DFT results

WMoO5 [I4mm] was studied in GGA-PBEsol (remark: doubtful: it includes the strain energy of another functional's geometry), where its formation energy equals -1.90 eV per atom.
Cd2Br3I [P-6m2] was studied in SevenNet-0 (machine-learned potential), where its formation energy equals -0.78 eV per atom.
MgZn3S2Te2 [P3m1] was studied in r²SCAN, where its formation energy equals -0.88 eV per atom.
TlMnTaO4 [P4_322] was studied in PBE+U, where its formation energy equals -2.29 eV per atom.